First-principles data

bare Ru(0001) against SiOCH (modelled by methylated amorphous SiO₂ with 2.8 Si-CH₃ and 1.4 OH per nm²), initial uptake of bis(ethylcyclopentadienyl)ruthenium after the inhibitor hexamethyldisilazane (100 Pa; a full layer wherever it stays), 10 Pa precursor partial pressure | transition-state theory on rev-vdW-DF2//r²SCAN+rVV10 (no better than guessing on published processes) (remark: this method missed its lab check on sticking probabilities; first steps on ideal surfaces, not a film's selectivity; one patch of a glass that a learned potential made; the slab may have a lower form; this approach missed its lab check on selectivity; uptake on Ru(0001) is rough) | log10 of the uptake rate ratio of Ru(0001) to SiOCH at 150 °C 21.5 | log10 of the uptake rate ratio of Ru(0001) to SiOCH at 250 °C 16.2 | log10 of the uptake rate ratio of Ru(0001) to SiOCH at 350 °C 12.8